First-principles data

DFT-PBEsol gives PdBaSbO6 (space group P312, #149) a V/N of 15.3 Å3/atom.

DFT-r2SCAN gives Pt2Ni2W (space group C2/m, #12) a mean interatomic distance between nickel and its 12 nearest neighbouring atoms of 2.660 Å and a mean interatomic distance between platinum and its 12 nearest neighbouring atoms of 2.681 Å.

BLYP predicts that Al2Hf (space group Cmmm, #65) (remark: without LO-TO splitting) has a top zone-centre optical mode of 292 cm⁻¹.

AM05 predicts that Ti2AgAl3 (space group Cmmm) (+1.5% biaxial strain in the (010) plane, other dimensions held) has a density of states N(E) averaged over approximately EF ± 0.2 eV of 0.524 states/eV per atom.

TASK predicts that In3Nb2HfTi6 (space group Cmmm, #65) (+2.4% biaxial strain in the (001) plane, other dimensions held) has a density of states N(E) averaged over approximately EF ± 0.4 eV of 0.995 states/eV per atom.

DFT-PBEsol predicts that CoTaGe (space group P4/nmm, #129) (+0.75% uniaxial strain along [001]) has a density of states N(E) averaged over approximately EF ± 0.2 eV of 0.431 states/eV per atom, an E_strained − E_unstrained of 0.696 meV per atom and a uniaxial tensile stress (negative in compression) of 2.271 GPa.

DFT-PBEsol predicts that Al2CS (space group I-42d) (remark: doubtful) has a directionally averaged hole effective mass (harmonic mean) of 0.487 mₑ.

MS1 gives Nb2Mg2O7 (space group C2/m, #12) a ΔEf of -2.86 eV per atom.

optPBE-vdW gives BiNiSe (space group Pmn2_1, #31) a density of states N(E) averaged over approximately EF ± 0.4 eV of 0.578 states/eV per atom.

r2SCAN+D3(BJ) gives HgNa2Te2 (space group I4/mmm, #139) (remark: doubtful) a directionally averaged hole effective mass (harmonic mean) of 0.732 mₑ.

DFT-PBEsol gives NiV2Si (space group P4/mmm, #123) (remark: doubtful: the cell is unstable against strain in DFT) an elastic modulus C11 of 223.5 GPa, an elastic modulus C12 of 247.4 GPa, an elastic modulus C13 of 166.4 GPa, an elastic modulus C33 of 356.5 GPa and an elastic modulus C44 of 129.2 GPa.

DFT-HSE06 gives CuNiRhZr (space group Pmmm, #47) (+1.5% uniaxial strain along [001]) a V/N of 14.1 Å3/atom.